Simulation summary

Calculations on the (131) surface of Sc5Se6 [C2/m] (ending in Sc5Se6 over Sc5Se6) with DFT-r2SCAN yield a vertical relaxation of surface scandium (negative towards the centre of the slab) of -0.22 angstrom.